With PBEsol ΔSCF on r2SCAN geometries, we obtain for a W atom (bonded to 2 O at 2.06 to 2.14 Å, 1 N at 2.13 Å and 6 W at 2.69 to 3.24 Å; bonded to the added N; in the electrode's outer plane) at N on O's site (1.2 Å outside the electrode's outer plane) in a stack of amorphous Al₂O₃ capacitor with W(110) electrodes and 6.2 excess O atoms per nm² (remark: atoms' shifts narrowly missed their lab check; one small model of the interface; the stack has a lower, rebuilt form) a W 4f core-level shift (CLS) referenced to the same atom in the defect-free cell of -0.09 eV, an initial-state W 4f binding energy shift relative to the same atom in the defect-free structure of -0.11 eV and a W 4f ΔBE, final-state part (with defect minus without, same atom) of 0.02 eV.
With PBEsol ΔSCF on r2SCAN geometries, we obtain for a W atom (bonded to 1 H at 1.87 Å and 10 W at 2.61 to 3.27 Å; bonded to the added H; in the electrode's outer plane) at H on O's site (1.8 Å into the monoclinic HfO2(010) from the electrode's outer plane) in a stack of monoclinic HfO2(010) between W(110) electrodes with 5.6 more O per nm² (remark: atoms' shifts narrowly missed their lab check; one small model of the interface; includes a wider rearrangement of the stack) a W 4f core-level shift (CLS) referenced to the same atom in the defect-free cell of -0.44 eV, an initial-state W 4f binding energy shift relative to the same atom in the defect-free structure of -0.44 eV and a W 4f ΔBE, final-state part (with defect minus without, same atom) of 0.00 eV.
Calculations on the W-Al pair (W_Hf–Al_Zr) in ordered Hf₀.₅Zr₀.₅O₂ in Pc (polar orthorhombic phase, Hf and Zr in alternate (001) planes, charge +1, atom: W with 7 O at 1.85 to 2.24 Å, part of the defect) with r2SCAN ΔSCF (remark: such values missed their lab check, which had only other elements) yield a W 4f binding energy minus that of tungsten substituting for hafnium in charge state +2 of -0.30 eV, an initial-state component of the W 4f XPS chemical shift, referenced to tungsten substituting for hafnium in the +2 charge state of -0.33 eV and a final-state relaxation contribution to the W 4f BE shift (reference: W on the Hf sublattice at charge +2) of 0.03 eV.